Computed values

ωB97M-V//ωB97X-D3(BJ) predicts that the gas-phase dissociation SnHCl2⁻ → SnHCl⁻ + Cl (remark: not checked against measurements) has a ΔE of dissociation at 0 K of 4.30 eV.
ωB97M-V//ωB97X-D3(BJ) predicts that the gas-phase dissociation In(CH2tBu)Cl2⁺ → InCl2⁺ + CH2tBu (remark: not checked against measurements; the ion is at best metastable) has a ΔE of dissociation at 0 K of 1.63 eV.